{"formula": "rhombohedral InSn₄As₅", "sg": "R3m", "xc": "r2SCAN+rVV10", "valence-band hole effective mass within the ab plane [mₑ]": 1.4, "hole eff. mass (c direction) [mₑ]": 0.16}
{"formula": "monoclinic SrCrN₂", "sg": "P2₁/c", "xc": "r2SCAN meta-GGA", "effective mass of holes at 7° to the c-axis [mₑ]": 0.78, "valence-band hole effective mass at an angle of 7° to the reciprocal axis a* [mₑ]": 8.2}
{"formula": "Ca3DyBi3", "sg": "Cc", "xc": "r2SCAN+rVV10", "effective hole mass parallel to b [mₑ]": 0.24, "hole effective mass at 3 degrees from the crystallographic a direction [mₑ]": 0.25, "hole eff. mass (3° from ab-plane normal) [mₑ]": 0.27}
{"formula": "triclinic C₁₁H₁₅N₃O₃S", "sg": "P1̄", "xc": "r2SCAN+rVV10", "hole effective mass at 3 degrees from the crystallographic a direction [mₑ]": 3.1, "hole effective mass at 18° from [111̄] [mₑ]": 49}
{"formula": "C10H8N14O10", "sg": "P-1", "xc": "r2SCAN+rVV10", "hole eff. mass (17° from ab-plane normal) [mₑ]": 1.2, "hole effective mass at 13° from [11̄0] [mₑ]": 3.3, "hole effective mass at 12° from [110] [mₑ]": 5.9}
{"formula": "monoclinic KCuF₆", "sg": "C2/m", "xc": "r2SCAN meta-GGA", "effective hole mass parallel to b [mₑ]": 2.8, "hole eff. mass (14° from ab-plane normal) [mₑ]": 3.3, "hole effective mass at 14 degrees from the crystallographic a direction [mₑ]": 26}
{"formula": "monoclinic Ca₃Ge₂As₄", "sg": "P2₁/c", "xc": "r2SCAN meta-GGA", "hole effective mass at 12° from [101] [mₑ]": 0.44, "effective hole mass parallel to b [mₑ]": 0.54, "hole effective mass at 12° from [101̄] [mₑ]": 1.0}
{"formula": "monoclinic K₃OsBr₂F₆", "sg": "C2/m", "xc": "r2SCAN meta-GGA", "effective hole mass parallel to b [mₑ]": 2.0, "hole eff. mass (c direction) [mₑ]": 7.5}
{"formula": "orthorhombic PbSO₄ (lead(II) sulfate)", "sg": "Pnma", "xc": "r2SCAN meta-GGA", "hole eff. mass (c direction) [mₑ]": 1.7, "hole effective mass along the a axis [mₑ]": 2.2, "effective hole mass parallel to b [mₑ]": 4.0}
{"formula": "monoclinic C₁₇H₁₆BrNO", "sg": "P2₁", "xc": "r2SCAN+rVV10", "effective hole mass parallel to b [mₑ]": 3.2, "hole effective mass at 2 degrees from the crystallographic a direction [mₑ]": 18}
{"formula": "orthorhombic CsAgPuS₃", "sg": "Cmcm", "xc": "r2SCAN+rVV10", "hole eff. mass (c direction) [mₑ]": 0.72, "hole effective mass along the a axis [mₑ]": 3.7, "effective hole mass parallel to b [mₑ]": 22}
{"formula": "monoclinic SrSn₅Se₆", "sg": "C2/m", "xc": "r2SCAN+rVV10", "hole effective mass at 18 degrees from the crystallographic a direction [mₑ]": 0.11, "hole eff. mass (18° from ab-plane normal) [mₑ]": 0.13, "effective hole mass parallel to b [mₑ]": 0.25}
{"formula": "monoclinic CsBiGeO₄", "sg": "P2₁/m", "xc": "r2SCAN meta-GGA", "effective hole mass parallel to b [mₑ]": 3.6, "hole effective mass along the a axis [mₑ]": 4.1, "effective mass of holes along c* [mₑ]": 41}
{"formula": "hexagonal BaGdZn₃GaO₇", "sg": "P6₃mc", "xc": "r2SCAN meta-GGA", "valence-band hole effective mass within the ab plane [mₑ]": 1.8, "hole eff. mass (c direction) [mₑ]": 13}
{"formula": "monoclinic Nd₂Br₅", "sg": "P2₁/m", "xc": "r2SCAN+rVV10", "effective hole mass parallel to b [mₑ]": 3.5, "hole effective mass along [101̄] [mₑ]": 21}
{"formula": "SrAg2GeSe2S2", "sg": "C2", "xc": "r2SCAN meta-GGA", "hole eff. mass (c direction) [mₑ]": 0.32, "effective hole mass parallel to b [mₑ]": 0.35, "mh* (⊥ bc plane) [mₑ]": 0.81}
{"formula": "monoclinic CaMg(TeO₃)₂", "sg": "C2/c", "xc": "r2SCAN meta-GGA", "hole effective mass at 18° from [101̄] [mₑ]": 1.4, "effective hole mass parallel to b [mₑ]": 2.6, "hole effective mass at 5° from [101] [mₑ]": 3.8}
{"formula": "monoclinic C₇H₁₃BCl₃NTi", "sg": "P2₁", "xc": "r2SCAN+rVV10", "hole effective mass at 8 degrees from the crystallographic a direction [mₑ]": 4.1, "hole eff. mass (8° from ab-plane normal) [mₑ]": 19, "effective hole mass parallel to b [mₑ]": 43}
{"formula": "V2O3F3", "sg": "Cm", "xc": "r2SCAN+U+rVV10", "hole effective mass at 4° from [101] [mₑ]": 2.0, "hole effective mass at 5° from [101̄] [mₑ]": 30}
{"formula": "rhombohedral Na₂BeGeCl₆", "sg": "R3", "xc": "r2SCAN+rVV10", "valence-band hole effective mass within the ab plane [mₑ]": 12, "hole eff. mass (c direction) [mₑ]": 4.0}
{"formula": "α-cesium perrhenate", "xc": "r2SCAN meta-GGA", "valence-band hole effective mass within the ab plane [mₑ]": 6.5, "hole eff. mass (c direction) [mₑ]": 5.3}
{"formula": "monoclinic C₁₄H₁₆N₂S₂", "sg": "P2₁/c", "xc": "r2SCAN+rVV10", "hole effective mass at 6° from [101] [mₑ]": 10, "hole effective mass at 3° from [101̄] [mₑ]": 21, "effective hole mass parallel to b [mₑ]": 25}
{"formula": "monoclinic CsTmP₄O₁₂·6H₂O", "sg": "C2/c", "xc": "r2SCAN meta-GGA", "hole eff. mass (c direction) [mₑ]": 4.1, "effective hole mass parallel to b [mₑ]": 32, "mh* (⊥ bc plane) [mₑ]": 43}
{"formula": "monoclinic Na₂Y₂UTe₆", "sg": "C2/m", "xc": "r2SCAN+rVV10", "hole effective mass at 10° from [101] [mₑ]": 1.3, "effective hole mass parallel to b [mₑ]": 4.9, "hole effective mass at 13° from [101̄] [mₑ]": 7.3}
{"formula": "hexagonal Sm₃WO₆(BO₃)", "sg": "P6₃", "xc": "r2SCAN meta-GGA", "valence-band hole effective mass within the ab plane [mₑ]": 11, "hole eff. mass (c direction) [mₑ]": 1.8}
{"formula": "orthorhombic LiBa₅GaN₃F₅", "sg": "Pnma", "xc": "r2SCAN meta-GGA", "effective hole mass parallel to b [mₑ]": 0.70, "hole effective mass along the a axis [mₑ]": 8.6, "hole eff. mass (c direction) [mₑ]": 16}
{"formula": "monoclinic Bi₄In₉Ga₃S₂₄", "sg": "Pm", "xc": "r2SCAN+rVV10", "hole effective mass along [101̄] [mₑ]": 1.5, "effective hole mass parallel to b [mₑ]": 1.8, "hole effective mass at 27° from [101] [mₑ]": 11}
{"formula": "orthorhombic Ba₃H₅Cl", "sg": "Cmcm", "xc": "r2SCAN meta-GGA", "hole effective mass along the a axis [mₑ]": 0.58, "hole eff. mass (c direction) [mₑ]": 0.76, "effective hole mass parallel to b [mₑ]": 4.6}
{"formula": "orthorhombic AlSBr", "sg": "Pca2₁", "xc": "r2SCAN+rVV10", "hole eff. mass (c direction) [mₑ]": 2.7, "effective hole mass parallel to b [mₑ]": 3.1, "hole effective mass along the a axis [mₑ]": 3.4}
{"formula": "triclinic C₇H₆O₄N₃S₂Cl", "sg": "P1", "xc": "r2SCAN+rVV10", "hole effective mass at 3° from the b axis [mₑ]": 3.7, "hole eff. mass (8° from ab-plane normal) [mₑ]": 30}
{"formula": "Rb2Pb3Br8", "sg": "C2/m", "xc": "r2SCAN+rVV10", "effective hole mass parallel to b [mₑ]": 2.9, "hole effective mass at 7 degrees from the crystallographic a direction [mₑ]": 3.7, "hole eff. mass (7° from ab-plane normal) [mₑ]": 4.7}
{"formula": "orthorhombic Ca₂PtO₄", "sg": "Cmmm", "xc": "r2SCAN meta-GGA", "effective hole mass parallel to b [mₑ]": 1.5, "hole eff. mass (c direction) [mₑ]": 1.6, "hole effective mass along the a axis [mₑ]": 3.0}